{"formula": "2H-MoS2", "sg": "P6_3/mmc", "case": "pair made of substitutional Se on the S site and a vacant S site, 2H polytype, at the measured lattice, charge 0, atom: Mo with 4 S at 2.36 to 2.39 Å and 1 Se at 2.51 Å, 2.4 Å from the defect", "xc": "PBEsol ΔSCF on r2SCAN geometries", "remark": "such values missed their lab check, which had only other elements", "Mo 3d core-level binding energy shift from the defect-free crystal [eV]": -0.21}
{"formula": "a-HfO2 on monolayer MoS2", "case": "Mo atom (bonded to 5 S at 2.36 to 2.40 Å and 1 Cl at 2.81 Å; bonded to the added Cl; 3.0 Å into the monolayer MoS2 from the other interface) at Cl on S's site with added H (charge 0; spin moment 2 μB; 0.5 Å into the monolayer MoS2 from the interface) in a stack", "xc": "r2SCAN ΔSCF on HSE06+D3(BJ) geometries", "remark": "atoms' shifts narrowly missed their lab check; one small model of the interface; the mean of any spin-split line", "Mo 3d core-level shift vs. the average line in pristine monolayer MoS2 [eV]": -0.76}